{"formula": "CaMg7Si4", "sg": "P-43m, #215", "xc": "MACE-MPA-0+D3(BJ) (machine-learned potential)", "incompressibility [GPa]": 56}
{"formula": "ScSbSeTe2", "case": "Hg_Sb in a sheet, 1 in 7", "xc": "DFT (r2SCAN)", "remark": "doubtful", "substitution energy [eV]": 0.20}
{"formula": "Ti2PdZn (110)", "sg": "P4/mmm, #123", "case": "9.0 Å film", "xc": "PET-OMAD-S (machine-learned potential)", "surface formation energy [J m-2]": 1.59}
{"formula": "ordered HfSSe0.5Te0.5", "sg": "P3m1, #156", "case": "neutral V_Hf (6-fold site), 24-atom cell, from the pure elements", "xc": "DFT (r2SCAN)", "remark": "doubtful: it includes the strain energy of another functional's geometry", "energy of formation [eV]": 6.95}
{"formula": "ordered W0.5Mo0.5S0.25Te1.75", "sg": "Pm, #6", "case": "neutral V_Te (site 6 of 7), 24-atom cell", "xc": "rev-vdW-DF2", "average outward relaxation of the first-neighbor shell around the defect [Å]": -0.084, "displacement d_max of the most displaced host atom [Å]": 0.125}
{"formula": "RbFeCl3", "sg": "P63/mmc", "case": "(10-10) surface, 12.2 Å film", "xc": "r²SCAN+rVV10", "net magnetization [μB/atom]": 0.80}
{"formula": "NaCl-type thorium mononitride (001)", "case": "12.8 Å film", "xc": "DFT (LDA)", "surface formation energy [J m-2]": 1.46}
{"formula": "TaNbO5 (010)", "sg": "Cm, #8", "case": "7.7 Å film", "xc": "vdW-DF-C09", "calculated direct band gap [eV]": 2.789}